{"formula": "In-for-Si substitution near the interface of a-SiO2 capping a-InGaZnO4 (model 2)", "case": "4-coordinated site (all O) in amorphous SiO2, 5.7 Å away from interface 1", "xc": "HSE06 hybrid DFT", "remark": "one site in one model; this method missed its lab check", "isotropic O-17 hyperfine coupling of the atom with the most spin (charge state 0) [MHz]": -44.4}
{"formula": "Zn substituting for Hf near the a-HfO2/a-InGaZnO4 interface", "case": "8-coordinated site (all O) in amorphous HfO2, 0.5 Å away from interface 2", "xc": "HSE06 hybrid DFT", "remark": "one site in one model; this method missed its lab check", "isotropic O-17 hyperfine coupling of the atom with the most spin (charge state +1) [MHz]": -83.5}
{"formula": "interstitial O near the interface of amorphous Hf0.5Zr0.5O2 on amorphous SiO2", "case": "5.8 Å into the amorphous Hf0.5Zr0.5O2 from interface 2, bonded to 2 O at charge +2, bonded to 1 Hf + 2 Zr at charge -2", "xc": "HSE06 hybrid DFT", "remark": "one site in one model; its depth differs with its charge; this method missed its lab check", "isotropic O-17 hyperfine coupling of the atom with the most spin (charge state +1) [MHz]": -55.4}